Formula, Theory, Remark, Result
hexagonal Mg(0001) deposited on cubic LaP(100), r2SCAN+rVV10 with HSE06 band edges, this method failed a lab check: a barrier's change between two metals on one substrate, Schottky barrier Φn -0.458 eV; Schottky barrier Φp 0.532 eV
tetragonal Mn₂Au(110) deposited on thortveitite-type In₂Si₂O₇(010), r2SCAN+rVV10 with HSE06 band edges, this method failed a lab check: a barrier's change between two metals on one substrate, Schottky barrier Φn 1.14 eV; Schottky barrier Φp 3.64 eV
fcc Au(111) deposited on cubic Mg₂Sn(111), r2SCAN+rVV10 with HSE06 band edges, this method failed a lab check: a barrier's change between two metals on one substrate, Schottky barrier Φn 0.0655 eV; Schottky barrier Φp -0.0244 eV
bcc Mo(110) deposited on tetragonal CuGaSe₂(101), r2SCAN+rVV10 with HSE06 band edges, this method failed a lab check: a barrier's change between two metals on one substrate, Schottky barrier Φn 0.827 eV; Schottky barrier Φp 0.537 eV
Fm-3m Ag(100) on Fdd2 Sr3P4(010), r2SCAN+rVV10 with HSE06 band edges, this method failed a lab check: a barrier's change between two metals on one substrate, Schottky barrier Φn 0.521 eV; Schottky barrier Φp 0.980 eV
Cmcm ScSi(111) on P-3m1 SnSe2(0001), r2SCAN+rVV10 with HSE06 band edges, this method failed a lab check: a barrier's change between two metals on one substrate, Schottky barrier Φn 0.404 eV; Schottky barrier Φp 0.865 eV
Ru(0001)/ZrO₂(001) (tetragonal zirconia type), r2SCAN+rVV10 with HSE06 band edges, -, Schottky barrier Φn 1.64 eV
NbSi₂ deposited on CdSe(10-10), r2SCAN with HSE06 band edges, this method failed a lab check: a barrier's change between two contacts on one III–V crystal; this method failed a lab check: a barrier's change between two nitrides or other such compounds on Si or Ge, Schottky barrier Φn 0.245 eV; Schottky barrier Φp 1.17 eV
rhombohedral LiPb(11-20) deposited on L-Mg₂NF(001), r2SCAN+rVV10 with HSE06 band edges, this method failed a lab check: a barrier's change between two metals on one substrate, Schottky barrier Φn 1.57 eV; Schottky barrier Φp 2.10 eV
Fm-3m ThP(100) on R-3m RbLuO2(0001), r2SCAN+rVV10 with HSE06 band edges, this method failed a lab check: a barrier's change between two metals on one substrate, Schottky barrier Φn 4.41 eV; Schottky barrier Φp 0.755 eV
Cmcm CrB(010) on P63/mmc MoSe2(0001), r2SCAN+rVV10 with HSE06 band edges, this method failed a lab check: a barrier's change between two metals on one substrate, Schottky barrier Φn 0.438 eV; Schottky barrier Φp 0.963 eV
Y(10-10)/monolayer SnS₂ junction, r2SCAN+rVV10 with HSE06 band edges, "the sheet didn't stay whole; this method failed a lab check: a barrier's change between two contacts, against spectra", Schottky barrier Φn 0.118 eV; Schottky barrier Φp 2.35 eV
PdSi deposited on InGaP₂(110), r2SCAN with HSE06 band edges, this method failed a lab check: a barrier's change between two contacts on one III–V crystal; this method failed a lab check: a barrier's change between two nitrides or other such compounds on Si or Ge, Schottky barrier Φn 0.930 eV; Schottky barrier Φp 0.803 eV
WSi₂ deposited on CdSe(000-1), r2SCAN with HSE06 band edges, this method failed a lab check: a barrier's change between two contacts on one III–V crystal; this method failed a lab check: a barrier's change between two nitrides or other such compounds on Si or Ge, Schottky barrier Φn -0.116 eV; Schottky barrier Φp 1.53 eV
Tl deposited on In₂AsP(001), r2SCAN with HSE06 band edges, this method failed a lab check: a barrier's change between two contacts on one III–V crystal; this method failed a lab check: a barrier's change between two nitrides or other such compounds on Si or Ge, Schottky barrier Φn 0.138 eV; Schottky barrier Φp 0.613 eV
tetragonal CoPt(001) deposited on monoclinic Ga₂O₃(100), r2SCAN+rVV10 with HSE06 band edges, this method failed a lab check: a barrier's change between two metals on one substrate, Schottky barrier Φn 0.249 eV; Schottky barrier Φp 3.92 eV